Mg at the coincidence interface of Ir(111) with β-Si3N4(0001), most stable site, one solute atom per 1.60 nm², matched at 25:3 surface cells, rotated by 30°, Si3N4 strained by 3.2% and 3.2% / DFT (r2SCAN) (remark: an idealized interface, with no sites tried inside the Si3N4) / shortest Mg-N distance from the solute: 2.10 Å / shortest Mg-Si distance from the solute: 2.83 Å / net Bader charge of the Mg solute: 1.73 e / local magnetic moment of the Mg solute from Hirshfeld analysis: 0.00 Bohr magnetons / Voronoi volume of the Mg solute: 13.9 Å^3